compound	system	functional	remark	result
amorphous In-Ga-Zn-O (In:Ga:Zn = 2:1:1)	O atom (bonded to 2 In, 1 Ga and 1 Zn; 3.27 Å from the defect) at an O vacancy holding two H (charge +2; as one H on metal and a hydroxyl; the missing O was bonded to 1 In, 1 Ga and 1 Zn; nearest metals Ga at 1.8 Å, Zn at 2.1 Å, In at 2.1 Å, Ga at 3.0 Å and Zn at 3.6 Å)	LAK on r²SCAN geometries	such values missed their lab check; a learned potential made the glass; includes a lasting rearrangement of the glass	NQCC C_Q for ¹⁷O 2.82 MHz
amorphous In-Ga-Zn-O (In:Ga:Zn = 1:3:2)	O atom (bonded to 1 In, 1 Ga and 2 Zn at 2.01 to 2.21 Å), defect-free, melt-quenched sample 4	HSE06 on r²SCAN geometries	such values missed their lab check; a learned potential made the glass	NQCC C_Q for ¹⁷O -2.64 MHz
amorphous In-Ga-Zn-O (In:Ga:Zn = 5:1:6)	O atom (bonded to 4 In; 3.37 Å from the defect) at an O vacancy holding one H (charge -1; as H on metal; the missing O was bonded to 1 In, 1 Ga and 1 Zn; nearest metals In at 1.7 Å, In at 2.0 Å, In at 2.3 Å, Zn at 2.3 Å and Zn at 3.7 Å)	HSE06 on r²SCAN geometries	such values missed their lab check; a learned potential made the glass; the structure isn't a minimum in HSE06; metals trap two of the electrons, and in HSE06 such forms are almost never as stable as charge +1	NQCC C_Q for ¹⁷O 2.21 MHz
amorphous In-Zn mixed oxide with a molar In-to-Zn ratio of 1:1	O atom (bonded to 2 In and 2 Zn; 2.76 Å from the defect) at an O vacancy (charge +2; the missing O was bonded to 3 In and 1 Zn; nearest metals In at 2.1 Å, Zn at 2.5 Å, In at 2.6 Å, In at 2.6 Å and In at 3.5 Å)	HSE06 on r²SCAN geometries	such values missed their lab check; a learned potential made the glass; includes a lasting rearrangement of the glass	NQCC C_Q for ¹⁷O 2.82 MHz
amorphous In-Ga mixed oxide with a molar In-to-Ga ratio of 2:1	O atom (bonded to 3 In and 1 Ga; 3.69 Å from the defect) at an O vacancy holding two H (charge +2; as one H on metal and a hydroxyl; the missing O was bonded to 4 In; nearest metals In at 2.1 Å, In at 2.2 Å, In at 2.3 Å, In at 2.6 Å and In at 3.6 Å)	DFT-r2SCAN	such values missed their lab check; a learned potential made the glass	NQCC C_Q for ¹⁷O -1.61 MHz; EFG asymmetry parameter η 0.26
amorphous In-Ga-Zn-O (In:Ga:Zn = 1:1:2)	O atom (bonded to 2 In and 2 Zn; 3.11 Å from the defect) at interstitial H (charge +1; as a hydroxyl; nearest metals Zn at 2.5 Å, Zn at 2.6 Å, In at 2.8 Å, Zn at 2.8 Å and Zn at 2.9 Å)	DFT-r2SCAN	such values missed their lab check; a learned potential made the glass	NQCC C_Q for ¹⁷O -2.40 MHz; EFG asymmetry parameter η 0.55
InGaZnO4 (amorphous, quench rate = 3 K/ps)	O atom (bonded to 1 In and 2 Ga at 1.86 to 2.13 Å), defect-free, melt-quenched sample 7	DFT-r2SCAN	such values missed their lab check; a learned potential made the glass	NQCC C_Q for ¹⁷O 5.92 MHz; EFG asymmetry parameter η 0.40
amorphous Ga-Zn oxide (Ga:Zn = 5:1)	O atom (bonded to 3 Ga; 3.53 Å from the defect) at interstitial H (charge +1; as a hydroxyl; nearest metals Ga at 2.3 Å, Ga at 2.4 Å, Ga at 2.5 Å, Ga at 2.5 Å and Ga at 3.1 Å)	DFT-r2SCAN	such values missed their lab check; a learned potential made the glass	NQCC C_Q for ¹⁷O -4.95 MHz; EFG asymmetry parameter η 0.85
amorphous In-Ga-Zn-O (In:Ga:Zn = 5:1:3)	O atom (bonded to 2 In and 2 Zn; 3.30 Å from the defect) at an O vacancy holding one H (charge +1; as H on metal; the missing O was bonded to 2 In, 1 Ga and 1 Zn; nearest metals Ga at 2.0 Å, In at 2.3 Å, In at 2.5 Å, Zn at 2.5 Å and In at 3.4 Å)	HSE06 on r²SCAN geometries	such values missed their lab check; a learned potential made the glass	NQCC C_Q for ¹⁷O 4.01 MHz
amorphous In-Ga-Zn-O (In:Ga:Zn = 2:2:1)	O atom (bonded to 1 In, 1 Ga and 1 Zn at 1.84 to 2.17 Å), defect-free, melt-quenched sample 3	LAK on r²SCAN geometries	such values missed their lab check; a learned potential made the glass; the sign means little, as η is near 1	NQCC C_Q for ¹⁷O 3.45 MHz
amorphous In-Ga-Zn-O (In:Ga:Zn = 2:1:2)	O atom (bonded to 4 In at 2.12 to 2.25 Å), defect-free, melt-quenched sample 1	LAK on r²SCAN geometries	such values missed their lab check; a learned potential made the glass	NQCC C_Q for ¹⁷O 1.12 MHz
amorphous Ga2O3	O atom (bonded to 3 Ga at 1.87 to 1.95 Å), defect-free, quenched sample 2	HSE06 on r²SCAN geometries	such values missed their lab check; a learned potential made the glass	NQCC C_Q for ¹⁷O 5.77 MHz